LC-ωPBE + transition-state theory with a kT/h prefactor run on undercoordinated Ge atom (three bonds to Si, one dangling bond) near the boundary between SiO₂ and the (001) surface of relaxed Si₀.₇₅Ge₀.₂₅, 0.5 Å into the Si0.75Ge0.25 from interface 2, total charge 0, reaction: Ge• + HF → Ge-F + H (remark: one path at one site in one model; the released atom ends up bonded, not free; the products have a lower arrangement; not checked against measurements) finished: log10 kr (s⁻¹, ZPE-corrected, T = 125 °C) = -6.4, log10 kr (s⁻¹, ZPE-corrected, T = 400 °C) = 1.7
rev-vdW-DF2 run on (0001) face of beta-Si₃N₄ carrying 6.0 NH₂ sites and 6.0 NH sites per nm², band of the N-H stretch of hydrogen-bonded NH bonded to two Si (the lower in wavenumber of 2 such; one mode per cell) at the reacting site after the step N-H* + SiCl4 → N-SiCl3* + HCl, 1.5 nm² cell (remark: such values missed their lab check in r2SCAN+rVV10; the product may have lower forms) finished: ν̃_harm = 2862 cm⁻¹
HSE run on gallium nitride GaN, P_N–Ca_Ga pair, charge 0, spin 1/2, about C3v symmetry, nucleus: Ga with 4 N at 1.91 to 2.01 Å, 5.11 Å from the atom with the most spin, mean of 3 alike (remark: the isotropic part lacks core polarization) finished: principal value of A(⁶⁹Ga) closest to zero = -2.79 MHz, intermediate-magnitude principal value of the ⁶⁹Ga hyperfine tensor = -4.97 MHz, gallium-69 hyperfine parameter along the principal axis of strongest coupling = -5.07 MHz
ωB97M-V//ωB97X-D3(BJ) run on pre-reaction complex of the gas-phase insertion SiH₂Cl₂ + GeH₂ → GeH₃SiHCl₂, singlet (remark: not checked against measurements) finished: enthalpy change from the free reactants at 298 K = -34.0 kJ/mol
r2SCAN+rVV10 on rescaled rev-vdW-DF2 geometries run on Rh in place of one Ta atom 0.6 Å below the N-terminated ε-TaN(10-11) surface (remark: the same calculation in rev-vdW-DF2 missed its lab check on pure metals; reference state: metastable, as a structure with a displaced host atom lies lower) finished: energy of the impurity at this site relative to the same kind of site 3.7 Å deep (negative means more stable here) = -2.82 eV
HSE run on Si vacancy with added 3 H near the interface of SiO2 on 4H-SiC(11-20), 2.3 Å into the 4H-SiC from interface 1 (remark: one site in one model; the defect moves or rebonds away from this site; its rebonding leaves an atom further out short of a bond; not checked against measurements) finished: −ΔE for the capture of 3 free H atoms, with q = +1 before and after capture = 8.82 eV, binding energy (positive if bound) relative to 3 free H atoms (Fermi level at the VBM of 4H-SiC) = 7.95 eV, binding energy (positive if bound) relative to 3 free H atoms (Fermi level at mid-gap of 4H-SiC) = 10.71 eV
ωB97M-V/SMD//B3LYP-D4 run on second transition state (TS2) in the mechanism by which H₃PO₄ cleaves the Si–O bond of Si(OH)₃-OSi(OSiH₃)₃ (a cluster representing SiO₂) in water, 3 further explicit waters, etchant at 1 mol/L, associative path; at this point: H transfer finished: Wiberg bond index (WBI) for the Si-O bond to the departing group = 0.43, central Si atomic charge (IAO) = 1.87 e, IAO partial charge of the leaving oxygen atom = -0.91 e
GGA-PBEsol run on substitutional Cu (for Al) at the Al₃Sc(111)/Si-terminated cubic SiC(111) (3C) coincidence interface, one solute atom per 1.16 nm², matched at 4:13 surface cells, rotated by 13.9°, SiC strained by 4.1% and 4.1% (remark: not checked against measurements; an idealized interface, with no sites tried inside the SiC) finished: energy change on moving the solute from a substitutional site in bulk Al₃Sc to the most stable segregation site = 0.03 eV
r2SCAN+rVV10 run on clean AlN(101̄0) surface after uptake of 2.2 Cl atoms/nm², 0.93 nm² cell finished: Ev of the slab's upper half relative to E_vac = -6.95 eV, E_CBM − E_vac for the slab's top half = -5.75 eV
r²SCAN run on amorphous ternary oxide containing gallium and zinc in a mole ratio of 1 to 2, O vacancy holding one H (charge -1; with two electrons trapped on metals) (remark: not checked against measurements; a learned potential made the glass; with the core hole its sign may differ; some sites may ionize in a larger cell; some sites include a lasting rearrangement of the glass; most sites are probably less stable than at charge +1) finished: 1σ dispersion of the initial-state O 1s binding energy shift among 23 sites, averaged per site over O within 4 Å of the defect, relative to the same atoms without the defect = 0.09 eV
r²SCAN run on PtAl2 [Fm-3m], In migration by the vacancy mechanism, on Al's site, paired with a vacancy of Al finished: Bader charge on In in the most stable configuration = 0.61 e, local magnetic moment on In in the most stable configuration = 0 Bohr magnetons, ground-state relaxation volume = 2.6 Å³, minimum In-Pt distance in the ground state = 2.65 Å, minimum In-Al distance in the ground state = 2.98 Å
HSE06 on r2SCAN geometries run on amorphous ternary oxide containing indium and zinc in a mole ratio of 1 to 1, O atom (bonded to 2 In and 2 Zn at 1.99 to 2.20 Å), defect-free, quenched sample 6 (remark: such values missed their lab check; a learned potential made the glass) finished: ¹⁷O C_Q = 1.88 MHz
HSE run on ordered Hf₀.₅Zr₀.₅O₂ [Pc, no. 7], Ta_Hf–Si_Hf pair, polar orthorhombic phase, Hf and Zr in alternate (001) planes, charge 0, spin 1/2, about C1 symmetry, nucleus: Zr with 7 O at 2.06 to 2.26 Å, 3.35 Å from the atom with the most spin (remark: hardly checked against measurements for such a metal; this charge is never the stable one; the isotropic part is numerically unsure by about 3 MHz; the isotropic part lacks core polarization) finished: ⁹¹Zr Fermi contact term A_iso = -8.35 MHz
LC-ωPBE-D3(BJ)/SMD//B3LYP-D4 run on cleavage of the B–O bond in the borosilicate glass model cluster B(OH)₂-OSi(OH)₃ by aqueous HF, 2 further explicit waters, etchant at 1 mol/L, associative path (remark: this method missed its lab check; the change with temperature is unreliable) finished: decadic logarithm of the Eyring–Polanyi rate per bond in s⁻¹ at 80 °C with etchant at 1 mol dm⁻³ = 1.9
rev-vdW-DF2 run on clean (1̄11) surface of monoclinic ZrO₂, ordered monolayer of the carboxylic acid C12H25NO2 (R-COOH → RCOO* + H*, R = 11-aminoundecyl, H* on a surface anion), 4.51 molecules per nm², 2 per cell (remark: this kind of calculation missed its lab check; such changes were mostly too negative) finished: WF shift vs. uncoated substrate (flat-band vacuum-level step) = -1.94 eV
HSE06 ΔSCF run on HfO₂ with an interfacial layer of SiO₂ on Si₀.₇₅Ge₀.₂₅(001) strained to match silicon, O atom (bonded to 1 Si at 1.62 Å and 1 Sb at 2.02 Å with an angle of 151°; bonded to the added Sb; at the Si0.75Ge0.25/SiO2 interface at the channel's upper face) at a Si dangling bond (backed by one Ge, one O and one Si) with Sb in place of the Si (charge 0; 0.3 Å into the Si0.75Ge0.25 from the Si0.75Ge0.25/SiO2 interface at the channel's upper face) in a stack (remark: atoms' shifts narrowly missed their lab check; one small model of the interface; the alloy is an ordered stand-in) finished: O 1s CLS vs. the average BE in the interior of the defect-free a-SiO₂ layer atop the channel = -1.96 eV